compound	system	theory	remark	E_seg from atomic layer 5 to a covered surface-layer site (negative if favourable) [eV]	segregation energy from the fifth atomic plane to a 3-fold site in the topmost plane (negative means favourable) [eV]	E_seg (atomic layer 5 → 3, negative if favorable) [eV]
H-covered GaN(000-1) surface	neutral P atom on N's site, H adatoms at 0.75 per surface atom, 1.05 nm² cell	HSE06-D3(BJ)//r2SCAN+rVV10	r2SCAN+rVV10 missed its lab check	-0.27	-1.89	-0.27